Calculated properties

a heterobilayer with PtSe₂ on top of polar CuBiP₂S₆ (PtSe₂(√3×√3)/polar layer(1×1), interlayer twist 30°, polar layer strained to commensurability, its Cu side at the interface, its dipole toward the interface) was studied in HSE06-D3(BJ) on r²SCAN+rVV10 geometries (remark: not checked against measurements), where its voltage of the top-side vacuum with respect to the bottom-side vacuum equals 0.312 V.
monolayer SnS2 on a polar monolayer of α-In2Se3-type Ga2Se3 (1×1 on 1×1 cells, the polar layer strained to fit, the polar layer's dipole away from SnS2, which lies on its sixfold side) was studied in optB86b-vdW (remark: not checked against measurements), where its voltage of the top-side vacuum with respect to the bottom-side vacuum equals -1.271 V.